## ErPSe4 (I41/amd)
MACE-MPA-0 (machine-learned potential) results
remark: doubtful: it relaxed to a cell whose proportions differ from the given one's by over 8%
bulk modulus K: 28 GPa

## Nb2MoNi (P4/mmm)
MACE-MPA-0 (machine-learned potential) results
bulk modulus K: 187 GPa